Computed values

formula & symmetry & system & method & average distance from each atom to its closest neighbor [Å] & geometric slab thickness excluding atomic radii [Å] & smallest interatomic separation [Å] \\
\hline
tetragonal Ag$_2$S & P4$_3$2$_1$2 & (100)-oriented surface, 8.9 Å film & r2SCAN & 2.448 & 7.770 & 2.374 \\
dhcp Co & P63/mmc & (10-10) surface, 6.5 Å film & PBE & 2.440 & 5.539 & 2.434 \\
cubic RuTe$_2$ & - & (001)-oriented surface, 12.8 Å film & r2SCAN & 2.601 & 11.23 & 2.522 \\
TaVRu2 & P4/mmm & (110) surface, 6.2 Å film & r2SCAN & 2.578 & 4.229 & 2.510 \\
Ti4CN3 & R-3m & (11-20) surface, 4.5 Å film & PBE & 2.066 & 3.158 & 2.022 \\
anatase HfO$_2$ & I4$_1$/amd & (001)-oriented surface, 5.3 Å film & PBE & 2.061 & 3.674 & 2.051 \\
hexagonal W$_2$MoN$_3$ & P-6m2 & (11-20)-oriented surface, 7.1 Å film & PBEsol & 2.101 & 5.554 & 2.041 \\
hexagonal LiZrTa & P6$_3$/mmc & (10-10)-oriented surface, 16.5 Å film & PBE & 2.692 & 16.02 & 2.543 \\